Computed values

formula, space group, system, theory, result
Cs2HgGe, Cmcm, -, DFT-r2SCAN, net magnetic moment μ 0.00 μB/atom
Ga7AlSb4As4, P2, (10-2) surface, r2SCAN+rVV10, surface energy σ 0.77 J/m²
Ge4S5, "I4/m, no. 87", -, r2SCAN+rVV10, unscreened plasma frequency along a 3.59 eV; Drude plasma frequency for E ∥ b 3.59 eV; unscreened plasma frequency along c 5.37 eV; ωp (maximum over directions) 5.37 eV
KBaBi, F-43m, -, DFT-r2SCAN, G 9 GPa; elastic modulus (E) 24 GPa